Simulation summary

IrAgCuBr6 [#146], (0001) plane strained biaxially by +2.4%, remaining dimensions unchanged by optPBE-vdW => electronic DOS in a window of about ±0.2 eV centered on the Fermi energy 0.926 states/eV per atom